DFT results

[DFT-PBEsol] GeSi5 (#119): enthalpy of formation = 0.01 eV atom⁻¹
[SevenNet-l3i5 (machine-learned potential)] CuIr4Sn4Zn (#12): enthalpy of formation = -0.19 eV atom⁻¹